According to ωB97X-D3(BJ), the pre-reaction complex of the gas-phase protolysis PtF$_6$ + N$_2$H$_4$ → Pt(NH$_2$NH)F$_5$ + HF (total spin 1) has an interatomic distance R(Pt-F) for the bond cleaved during the reaction of 1.97 Å, a Mayer bond order of the reaction's scissile Pt–F bond of 0.56, an interatomic distance R(H-N) for the bond cleaved during the reaction of 1.05 Å, a Mayer bond order of the reaction's scissile H–N bond of 0.84, a Pt–N distance (bond formed in the reaction) of 3.66 Å and a Mayer bond order of the Pt–N bond formed in the reaction of 0.00.